Calculations on the neutral complex [NiI₂(H₂O)₄] in water (octahedral, S = 1) with ωB97M-V/SMD//B3LYP-D4 with no outer waters yield a HOMO energy of -8.664 eV, a LUMO level (possibly a diffuse orbital) of 0.037 eV, a continuum solvation energy of -111.9 kJ/mol and a dipole moment μ of 0.05 D.